Calculated properties

HLE17 predicts that Sr5Ga2Al3Sn (space group P-6m2, #187) has a DOS within ~0.4 eV of E_F of 0.352 states/eV per atom.

hybrid DFT (HSE06) gives the neutral Cu vacancy in Cu2Cr3SbS8 (space group R-3m, #166) (28-atom cell) a DOS within ~0.4 eV of E_F of 0.227 states/eV per atom, a spin polarization near the Fermi level of 53.14 %, a M_tot per cell of 17.07 μB and a largest local spin magnetic moment μ_spin of 2.962 μB.

DFT-PBEsol gives the (100) surface of CaZn2AlSi (space group I-4m2) (10.0 Å film) a calculated band-gap energy of 0.00 eV.

vdW-DF3-opt1 predicts that Si substituting for C (site 4 of 4) in Ti5Mo2C7 (space group R-3m) (14.3% Si) has a DOS within ~0.4 eV of E_F of 0.427 states/eV per atom.